Simulation summary

[r2SCAN+rVV10] slab model of the tetragonal Hf0.5Zr0.5O2 (112) surface (P42/nmc, free-standing, 8 cation layers), indexed on a 3.6 × 3.6 × 5.2 Å cell, Hf and Zr in alternate planes, with 1 NH3 taken up on each face per 37 Å² cell (remark: not checked against measurements; it may have no barrier to the lower form; sensitive to the arrangement of H; only metastable): relaxation of the metal-layer spacing d_1,2 compared with the bulk crystal (first layer on the side with the higher vacuum energy level) = -9.0 %, relaxation of the metal-layer spacing d_2,3 compared with the bulk crystal (first layer on the side with the higher vacuum energy level) = 4.1 %, relaxation of the metal-layer spacing d_3,4 compared with the bulk crystal (first layer on the side with the higher vacuum energy level) = -1.2 %, relaxation of the metal-layer spacing d_4,5 compared with the bulk crystal (first layer on the side with the higher vacuum energy level) = 1.8 %, relaxation of the metal-layer spacing d_5,6 compared with the bulk crystal (first layer on the side with the higher vacuum energy level) = -1.0 %, relaxation of the metal-layer spacing d_6,7 compared with the bulk crystal (first layer on the side with the higher vacuum energy level) = 6.6 %